{"formula": "amorphous In-Zn-O with In:Zn = 2:1", "case": "H on metal at an O vacancy holding one H (charge -1; with two electrons trapped on metals)", "xc": "HSE06 on r2SCAN geometries", "remark": "such values missed their lab check, which had only other elements; a learned potential made the glass; most sites may ionize in a larger cell; some sites aren't minima in HSE06; most sites include a lasting rearrangement of the glass; most sites are probably less stable than at charge +1", "avg. absolute ²H QCC (C_Q, 4 sites) [MHz]": 0.058, "magnitude of the ²H NQCC C_Q, lowest of 4 sites [MHz]": 0.054, "maximum magnitude of the ²H quadrupolar coupling constant C_Q over 4 sites [MHz]": 0.063, "1σ variation over 4 sites in the unsigned ²H NMR quadrupolar coupling C_Q [MHz]": 0.004}
{"formula": "gas-phase ion-pair formation e⁻ + SnMe(NH2)2 → Sn(NH2)2⁺ + CH3⁻ + e⁻", "xc": "B2GP-PLYP-D3(BJ)//ωB97X-D3(BJ)", "remark": "not checked against measurements", "thermodynamic threshold (T = 0 K) [eV]": 9.25}
{"formula": "amorphous SiO2 with 4.1 Si-CH3 per nm²", "case": "In atom (in C2H6In; bonded to 2 C, and to O of the surface) of reacted InMe3 (split into C2H6In (on O) and CH3 (on Si)), coverage 0.69 per nm²", "xc": "HSE06 ΔSCF on r2SCAN+rVV10 geometries", "remark": "not checked against measurements; one small patch, and a learned potential made the glass; other products may be lower", "core-level shift (CLS) of In 3d5/2 relative to indium coordinated by 3 C in a free trimethylindium molecule [eV]": 0.09}
{"formula": "polar orthorhombic (Pca21) ZrO2 with La on 6.25% of the cation sites, Ce on 3.12% of the cation sites and compensating vacancies on 1.56% of the O sites", "case": "stress-free, one quasi-random Zr29La2CeO63 cell, single domain, axis 1 the long one and 3 along the polarization as counted from fluorite", "xc": "DFT-PBEsol", "remark": "not checked against measurements", "elastic stiffness constant C11 [GPa]": 326, "elastic stiffness constant C22 [GPa]": 346, "elastic stiffness constant C33 [GPa]": 350, "elastic stiffness constant C23 [GPa]": 124, "elastic stiffness constant C13 [GPa]": 113, "elastic stiffness constant C12 [GPa]": 133}
{"formula": "the reaction Mo(C6H6)2(g) + 6 N2H4(g) → Mo(s) + 12 HCN(g) + 12 H2(g)", "xc": "r2SCAN+rVV10//rev-vdW-DF2", "remark": "this method missed its lab check, putting depositions too far uphill", "electronic energy of reaction [eV]": 14.71, "ΔG_rxn (200 °C, each gas at 1 bar) [eV]": -0.43, "ΔG_rxn (300 °C, each gas at 1 bar) [eV]": -2.88, "ΔG_rxn (400 °C, each gas at 1 bar) [eV]": -5.36}
{"formula": "amorphous InGaZnO4 of low density (5.24 g/cm³)", "case": "O atom (bonded to 1 In, 1 Ga and 1 Zn; 3.54 Å from the defect) at interstitial H (charge +1; as a hydroxyl; nearest metals Zn at 2.5 Å, In at 2.7 Å, Ga at 3.2 Å, Ga at 3.4 Å and Zn at 3.5 Å)", "xc": "HSE06 on r2SCAN geometries", "remark": "such values missed their lab check; a learned potential made the glass", "C_Q (e²qQ/h) of ¹⁷O [MHz]": 4.23}
{"formula": "amorphous phase of In-Ga-Zn-O with 1:3:2 cation stoichiometry", "case": "O atom (bonded to 2 In and 1 Ga; 3.66 Å from the defect) at interstitial H (charge -1; as a hydroxyl; nearest metals Ga at 2.4 Å, Zn at 2.5 Å, In at 3.1 Å, Ga at 3.4 Å and Zn at 3.7 Å)", "xc": "HSE06 on r2SCAN geometries", "remark": "such values missed their lab check; a learned potential made the glass; it may ionize in a larger cell; metals trap two of the electrons, and in HSE06 such forms are almost never as stable as charge +1", "C_Q (e²qQ/h) of ¹⁷O [MHz]": 4.38}
{"formula": "an isolated pair of neutral Cd atoms", "case": "lowest electronic state found, spin-unrestricted", "xc": "scalar-relativistic r2SCAN", "spin-squared expectation value ⟨S²⟩ at 0.35 Å": 6.02, "spin-squared expectation value ⟨S²⟩ at 0.4 Å": 2.01, "spin-squared expectation value ⟨S²⟩ at 0.45 Å": 0.03, "spin-squared expectation value ⟨S²⟩ at 0.5 Å": 12.01, "spin-squared expectation value ⟨S²⟩ at 0.6 Å": 1.02, "spin-squared expectation value ⟨S²⟩ at 0.7 Å": 2.01}
{"formula": "interstitial H near the interface of nitrided SiO2 on the polar faces of 4H-SiC", "case": "1.2 Å into the amorphous SiO2 from interface 2, the C face, (000-1), of 4H-SiC against nitrided SiO2, bonded to 1 N at charge +1, bonded to 1 O at charge -1", "xc": "DFT-HSE06", "remark": "one site in one model; the H stays a proton, with its electrons on the stack's own atoms", "total spin magnetisation in charge state -1 [Bohr magnetons]": 0.00, "nearest-neighbor distance of the H atom, to O, charge state -1 [Å]": 1.021, "partial charge of the hydrogen atom from intrinsic atomic orbitals, charge state -1 [e]": 0.34}
{"formula": "gas-phase dissociative ionization e⁻ + Co(NH2)(chd) → Co(NH2) + chd⁺ + 2 e⁻", "case": "chd: 1,3-cyclohexadiene", "xc": "r2SCAN-D4//ωB97X-D3(BJ)", "remark": "not checked against measurements; a ground state's spin is unsure", "thermodynamic threshold (T = 0 K) [eV]": 9.99}
{"formula": "gaseous HfCl2(OiPr)2", "xc": "PBE0-D3(BJ)", "d(Hf-Cl), centre to ligand [Å]": 2.352, "d(Hf-O), centre to ligand [Å]": 1.879, "intrinsic atomic orbital partial charge on the central hafnium [e]": 1.40, "atoms-in-molecules (AIM) charge of the central Hf atom [e]": 2.56}
{"formula": "amorphous phase of In-Ga-Zn-O with 2:1:3 cation stoichiometry", "case": "O atom (bonded to 1 Ga and 3 Zn; 3.46 Å from the defect) at interstitial H (charge -1; as H on metal; nearest metals Zn at 1.6 Å, Zn at 1.9 Å, Zn at 2.8 Å, Zn at 3.0 Å and In at 3.1 Å)", "xc": "DFT-r2SCAN", "remark": "such values missed their lab check; a learned potential made the glass; the structure isn't a minimum in HSE06; usually not the lowest form at this charge", "C_Q (e²qQ/h) of ¹⁷O [MHz]": -2.55, "asymmetry η_Q of the quadrupole coupling tensor": 0.42}
{"formula": "gas-phase dissociative electron attachment e⁻ + C4F10 → n-C3F7⁻ + CF3", "case": "parent molecule: decafluorobutane", "xc": "B2GP-PLYP-D3(BJ)//ωB97X-D3(BJ)", "remark": "not checked against measurements", "thermodynamic threshold (T = 0 K) [eV]": 1.82}
{"formula": "cubic O3SrTi", "case": "Ta_Ti defect", "xc": "DD-RSH-CAM + a hydrogenic model with r2SCAN's band mass", "remark": "spin-orbit coupling matters here, and is left out; less sure for a partly filled d or f shell; this method missed its lab check", "(1+/0) level relative to the valence band maximum [eV]": 4.27, "(1+/0) level's depth below the conduction band minimum [eV]": 0.00}
{"formula": "gas-phase dissociation MoO2(NEt2)⁻ → MoO(NEt2) + O⁻", "xc": "ωB97M-V//ωB97X-D3(BJ)", "remark": "not checked against measurements", "D(0 K) [eV]": 6.65}
{"formula": "Ag2GeLi", "sg": "#225", "case": "relaxed using the r2SCAN functional", "xc": "r2SCAN+SOC + Boltzmann transport with a constant mean free path", "remark": "not checked against measurements", "relative resistivity change in a transverse magnetic field (orbital effect, averaged over three axes, B times mean free path of 100 T nm) [%]": 0.44, "relative resistivity change in a transverse magnetic field (orbital effect, averaged over three axes, B times mean free path of 1000 T nm) [%]": 20, "orbital Δρ/ρ (B ∥ I, three-axis average, Bℓ = 100 T nm) [%]": 0.40, "orbital Δρ/ρ (B ∥ I, three-axis average, Bℓ = 1000 T nm) [%]": 16}
{"formula": "AlMo3", "sg": "#223", "case": "Al randomly substituted for Mo, concentration 16% on the molybdenum sublattice, 12.0 per 100 sites overall", "xc": "DFT-PBEsol", "N(E_F) [states/(eV atom)]": 0.55}
{"formula": "initially clean β-Si3N4(10-10) with 2.3 N/nm² replaced by F (3 F per N)", "case": "reaction N(surface) + 3/2 F2(g) → 3 F(surface) + 1/2 N2(g), periodic surface cell, 1.32 nm² in area", "xc": "RPBE//r2SCAN+rVV10", "remark": "not checked against measurements; a rebuilt layer, which a real surface needn't reach", "average reaction energy from zero to this coverage [eV]": -13.89}
{"formula": "interstitial H in amorphous In-Ga-O with an In/Ga atomic ratio of 1/1", "case": "+1 charge, hydroxyl H on an O linked to Ga at 1.90 Å and In at 2.28, 2.56 Å, next O at 1.96 Å from H", "xc": "DFT-r2SCAN", "remark": "a learned potential made the glass; this method's wavenumbers just missed their lab check", "ω(O-H), harmonic stretch [cm^-1]": 3496, "length of the O–H bond [Å]": 0.979, "Bader charge of H [e]": 0.61}
{"formula": "S on an interfacial Si site (coherent interface, C54 TiSi2(001) / O-terminated α-quartz SiO2(0001))", "case": "one solute in every 0.59 nm², 1:1 surface cells coincident, 0.1° twist, SiO2 lattice strained by -2.9% and -3.4%, axes ordered from a (shortest) to c (longest)", "xc": "DFT-PBEsol", "remark": "the same calculation in r2SCAN missed its lab check; an idealized interface, with no sites tried inside the SiO2; the conductor would break within itself first; the fracture surfaces are metastable; the bare oxygen-rich face may have a lower form", "Rice-Wang embrittlement energy per solute atom, signed negative for embrittlers and positive for cohesion enhancers, solute ending up on the TiSi2 fracture surface [eV]": -1.51}
{"formula": "isolated Co⁰–Rb⁰ atom pair", "case": "lowest state found, E(AB) − E(A) − E(B)", "xc": "scalar-relativistic MP2", "remark": "not checked against measurements", "interaction potential at an internuclear distance of 0.8 Å [eV]": 298.1, "interaction potential at an internuclear distance of 0.9 Å [eV]": 172.0, "interaction potential at an internuclear distance of 1 Å [eV]": 102.4, "interaction potential at an internuclear distance of 1.1 Å [eV]": 61.90, "interaction potential at an internuclear distance of 1.2 Å [eV]": 37.19, "interaction potential at an internuclear distance of 2 Å [eV]": 0.285}
{"formula": "amorphous In-Zn-O with In:Zn = 1:1", "case": "Zn atom (bonded to 4 O; 2.99 Å from the defect) at an O vacancy (charge +2; the missing O was bonded to 2 In and 2 Zn; nearest metals Zn at 2.1 Å, In at 2.3 Å, In at 2.5 Å, Zn at 3.0 Å and Zn at 3.1 Å)", "xc": "DFT-r2SCAN", "remark": "such values missed their lab check; a learned potential made the glass", "nuclear quadrupole coupling constant C_Q of ⁶⁷Zn [MHz]": -12.9, "asymmetry η_Q of the quadrupole coupling tensor": 0.26}
{"formula": "amorphous Ta2O5 with 4.7 OH/nm²", "case": "reaction MoOCl4 → MoOCl3* + Cl* (with one of the surface's O pulled off it and onto the Mo), 1.27 nm² of surface per supercell", "xc": "ωB97M-V//r2SCAN+rVV10", "remark": "r2SCAN+rVV10 missed its lab check on barriers; a lower path may exist; includes a surface proton's move; one patch of a glass that a learned potential made; the slab has a lower form", "E_a from the adsorbed state [eV]": 0.33}
{"formula": "bimolecular gas-phase addition step SiH4 + RuO4 → RuH(O)3(SiH3O)", "xc": "ωB97X-D3(BJ)", "remark": "a species has a lower, rearranged form", "ΔS of reaction at 1 bar and 298 K [J/(mol K)]": -109.8, "ZPE correction to ΔH_rxn [kJ mol⁻¹]": 7.5}
{"formula": "the reaction Si2H6* → 2 SiH3* on Mo/Si-terminated tetragonal MoSi2(110)", "xc": "harmonic transition-state theory on r2SCAN+rVV10//rev-vdW-DF2", "remark": "the same calculation in rev-vdW-DF2 missed its lab check on barriers; it probably has a faster way to split", "lg(k_rev/s⁻¹) at 300 °C, site-normalised, unit coverages": 9.4, "log₁₀ of the surface reaction probability per collision from the gas phase at 300 °C": 0.0}
{"formula": "Al–F scission in adsorbed Al(CH3CH(CH2)CH3)3F yielding surface-bound Al(CH3CH(CH2)CH3)3 and F fragments on Al/Rh-terminated RhAl(110)", "xc": "harmonic transition-state theory on r2SCAN+rVV10//rev-vdW-DF2", "remark": "the same calculation in rev-vdW-DF2 missed its lab check on barriers", "200 °C forward rate constant, log10(k/s⁻¹)": 0.7, "300 °C forward rate constant, log10(k/s⁻¹)": 2.7, "400 °C forward rate constant, log10(k/s⁻¹)": 4.2, "lg(k_rev/s⁻¹) at 300 °C, site-normalised, unit coverages": 7.0}
{"formula": "vacancy-compensated Ba-doped ZrO2 (monoclinic, P21/c) with 3.12% Ba on cation sites and 1.56% vacancies on O sites", "case": "-3% biaxial strain relative to the polar phase's (001) plane, lowest-energy orientation for this phase, one Zr31BaO63 SQS cell", "xc": "r2SCAN+rVV10", "remark": "not checked against measurements", "ΔE relative to the polar Pca2_1 film [meV per formula unit]": -13.0}
{"formula": "F⁻-induced Si–O bond scission in the SiO2 model cluster Si(OSiH3)2(OH)-OH in water", "case": "with 3 extra explicit water molecules and 1 M etchant, via an associative route other than the lowest route identified", "xc": "LC-ωPBE-D3(BJ)/SMD//B3LYP-D4", "remark": "this method missed its lab check", "ΔG‡(25 °C, largest rise from reactants or any earlier minimum) [kJ mol⁻¹]": 98.5}
{"formula": "amorphous Ga2O3", "case": "Ga atom (bonded to 4 O; 3.84 Å from the defect) at an O vacancy (charge 0; the missing O was bonded to 3 Ga; nearest metals Ga at 1.5 Å, Ga at 1.7 Å, Ga at 2.0 Å, Ga at 2.8 Å and Ga at 3.1 Å)", "xc": "LAK on r2SCAN geometries", "remark": "such values missed their lab check; a learned potential made the glass", "C_Q (e²qQ/h) of ⁷¹Ga [MHz]": 3.1}
{"formula": "free-standing 2H-MoSe2 monolayer with an Se interstitial inside the layer", "xc": "r2SCAN+rVV10", "remark": "the same atoms are lower as another defect; such values missed their lab check", "(0/1−) level relative to the valence band maximum [eV]": 1.60, "(0/1−) level's depth below the conduction band minimum [eV]": -0.03, "vacuum-aligned ε(0/-1) [eV]": -3.98}
{"formula": "gas-phase reaction H2O + cyclo[OSiH2OSiH2OSiH2] → HOSiH2OSiH2OSiH2OH", "case": "second reactant: a molecular model of a siloxane ring of three Si; surface modeled: silica", "xc": "r2SCAN-D4//ωB97X-D3(BJ)", "remark": "not checked against measurements", "enthalpic barrier at 298 K from infinitely separated reactants along the singlet reaction path [kJ mol⁻¹]": 94.7}
{"formula": "NiCl2 surface with (10-14) orientation", "case": "reaction Ni* + 2 Cl* + HI(g) → Ni vacancy + NiClI(g) + HCl(g) at a top Ni atom (originally bonded to 5 Cl), periodic surface cell, 1.44 nm² in area", "xc": "r2SCAN+rVV10", "remark": "this method missed its lab check on which materials etch", "energy of the overall reaction per atom removed [eV]": 3.18}